According to LDA, Bi2RuFeO6 (space group R3) (-1.5% uniaxial strain along [0001]) has a N(E) within ~0.2 eV of EF of 0.779 states/eV per atom, a spin polarization near the Fermi level of 13.72 % and a maximum spin magnetic moment on a single atom of 3.522 μ_B.